Calculated properties

RbEuGdF6 (P-3) / DFT-PBE / max. atomic moment: 6.63 μ_B / magnetisation μ_0M: 0.00 T
NaCl-type AmTe / r2SCAN+rVV10 / mean atomic volume: 33 Å³ per atom
Y2Mg3Rh8Bi3 (P4/mmm) / DFT-r2SCAN / mean atomic volume: 17 Å³ per atom
FeSbO3 (P4mm) / PBE+U / max. atomic moment: 3.58 μ_B / magnetisation μ_0M: 0.00 T / FM stabilisation energy against the most favourable competing order: -127 meV per magnetic atom